| compound | space group | system | method | result |
|---|---|---|---|---|
| tetragonal RuPt3 | P4/nmm | - | PBEsol+DMFT | largest lasting moment of a d shell in the paramagnet 0.128 μB; largest instantaneous moment of a d shell 1.603 μB; mass enhancement of the quasiparticles 1.044 |
| SrCuO6I | P312 | - | PBEsol+DMFT | largest lasting moment of a d shell in the paramagnet 1.604 μB; largest instantaneous moment of a d shell 1.690 μB |
| TiNb2Si2 | P4/mbm | - | PBEsol+DMFT | largest lasting moment of a d shell in the paramagnet 0.080 μB; largest instantaneous moment of a d shell 1.718 μB; mass enhancement of the quasiparticles 1.115 |
| orthorhombic Co2PtNi | Pmmm | - | PBEsol+DMFT | largest lasting moment of a d shell in the paramagnet 1.143 μB; largest instantaneous moment of a d shell 1.735 μB; mass enhancement of the quasiparticles 2.615 |
| orthorhombic HNiS2 | Pmn21 | - | PBEsol+DMFT | largest lasting moment of a d shell in the paramagnet 0.068 μB; largest instantaneous moment of a d shell 1.046 μB; mass enhancement of the quasiparticles 1.173 |
| CsCl-type RhIn | Pm-3m | +1.5% uniaxial strain along [111] | PBEsol+DMFT | largest lasting moment of a d shell in the paramagnet 0.086 μB; largest instantaneous moment of a d shell 1.144 μB; mass enhancement of the quasiparticles 1.145 |
| tetragonal Ag2CoSnS4 | I-4 | +1% biaxial strain in the (001) plane, other dimensions held | PBEsol+DMFT | largest lasting moment of a d shell in the paramagnet 2.788 μB; largest instantaneous moment of a d shell 2.840 μB |
| Mo2GaC | P-6m2 | - | PBEsol+DMFT | largest lasting moment of a d shell in the paramagnet 0.116 μB; largest instantaneous moment of a d shell 1.752 μB; mass enhancement of the quasiparticles 1.130 |
| trigonal Zr2TiVS8 | P-3m1 | at 2 GPa | PBEsol+DMFT | largest lasting moment of a d shell in the paramagnet 0.918 μB; largest instantaneous moment of a d shell 1.914 μB; mass enhancement of the quasiparticles 1.805 |
| cubic TaRuPd4 | F-43m | on the lattice of TaRuNi4 | PBEsol+DMFT | largest lasting moment of a d shell in the paramagnet 0.372 μB; largest instantaneous moment of a d shell 1.498 μB; mass enhancement of the quasiparticles 1.309 |
| tetragonal CaLaNi4Ge4 | P4/mmm | - | PBEsol+DMFT | largest lasting moment of a d shell in the paramagnet 0.085 μB; largest instantaneous moment of a d shell 0.985 μB; mass enhancement of the quasiparticles 1.214 |
| tetragonal MnPtRh2 | P4/mmm | at 2.5 GPa | PBEsol+DMFT | largest lasting moment of a d shell in the paramagnet 3.692 μB; largest instantaneous moment of a d shell 3.851 μB |
| monoclinic PdPt6 | C2/m | - | PBEsol+DMFT | largest lasting moment of a d shell in the paramagnet 0.079 μB; largest instantaneous moment of a d shell 0.767 μB; mass enhancement of the quasiparticles 1.015 |
| trigonal NbMoSi2C4 | P3m1 | - | PBEsol+DMFT | largest lasting moment of a d shell in the paramagnet 0.177 μB; largest instantaneous moment of a d shell 1.741 μB; mass enhancement of the quasiparticles 1.118 |
| rhombohedral MgVBr6 | R-3 | +3% biaxial strain in the (0001) plane | PBEsol+DMFT | largest lasting moment of a d shell in the paramagnet 1.217 μB; largest instantaneous moment of a d shell 1.884 μB; mass enhancement of the quasiparticles 2.397 |
| MoAl2 | I4/mmm | - | PBEsol+DMFT | largest lasting moment of a d shell in the paramagnet 0.311 μB; largest instantaneous moment of a d shell 1.787 μB; mass enhancement of the quasiparticles 1.165 |